First-principles data

We ran r²SCAN on triclinic lutetium zirconium oxide (Lu<sub>4</sub>Zr<sub>3</sub>O<sub>12</sub>) [P-1] and found that its highest polar longitudinal frequency is 713 cm-1.
When tetragonal Rb<sub>2</sub>(N<sub>3</sub>)I [P4/mbm] is calculated with r2SCAN and r2SCAN+rVV10, the highest polar longitudinal frequency is 2129 cm-1.